rhombohedral ordered HgS0.5Se0.5 in R3m; CHGNet 0.3.0+D3(BJ) (machine-learned potential); elastic modulus C44 7.13 GPa; Poisson's ratio νH in the Hill approximation 0.418; longitudinal sound speed in the polycrystalline material 2.899 km s⁻¹; polycrystalline transverse sound velocity 1.087 km s⁻¹; θD^el 121.7 K